Computed values

HSE06 predicts that Mg₄Cu₂SnGe (P-6m2) (remark: doubtful: it includes the strain energy of another functional's geometry) has a formation energy per atom of 0.0 eV per atom.
rVV10 predicts that Ir4SO3Cl4 (P3m1) has a formation energy per atom of -0.4 eV per atom.
r2SCAN predicts that AgZn₂AlS₄ (I-42m) has a formation energy per atom of -1.0 eV per atom.
r2SCAN predicts that CaGeI4 (C2/m) (remark: doubtful: it includes the strain energy of another functional's geometry) has a formation energy per atom of -1.2 eV per atom.
PBEsol gives Mg₃Pt₃Ge (R-3m) a formation energy per atom of -0.6 eV per atom.
HSE06 predicts that Ni₃Ga₂Zn (P-3m1) has a formation energy per atom of -0.4 eV per atom.
r2SCAN gives MgCd₃STe₃ (R3m) a formation energy per atom of -0.7 eV per atom.
LDA gives Ba3Au2Cu2As4 (P-3m1) (remark: doubtful: it includes the strain energy of another functional's geometry) a formation energy per atom of -0.6 eV per atom.
PET-OMat-S (machine-learned potential) gives TaW₂ReP₄ (P-6m2) a formation energy per atom of -0.5 eV per atom.
SevenNet-l3i5 (machine-learned potential) gives MgCd₃S₄ (C2/m) a formation energy per atom of -0.7 eV per atom.
PET-OMat-S (machine-learned potential) predicts that NaLi₂LaP₂ (P-3m1) has a formation energy per atom of -0.9 eV per atom.
BLYP predicts that In₃AlP₃Bi (Cm) (remark: doubtful: it includes the strain energy of another functional's geometry) has a formation energy per atom of -0.2 eV per atom.